We ran PW91 on TaGe in #65 and found that its calculated band gap is 0.00 eV.
We ran DFT (PBEsol) on Ba10InAl10Bi in #25 (+1.6% biaxial strain in the (001) plane) and found that its mean atomic volume is 32.0 Å3/atom.
We ran DFT (PBEsol) on Ba2HfPbO6 in #123 (remark: doubtful) and found that its CBM effective mass is 0.27 m₀.
When cubic SrTiO3 in #221 (-0.75% biaxial strain in the (001) plane) is calculated with DFT (PBEsol), the density is 5.207 g/cm^3, the mean nearest-neighbor separation is 2.098 Å, the shortest Ti–X distance (X in the first shell) is 1.933 Å, the maximum first-shell bond length around titanium is 1.957 Å and the lattice strain perpendicular to the (001) planes is 0.457 %. When unstrained SrTiO3 (Pm-3m) is measured, the density is 5110 kg/m³ (298 K).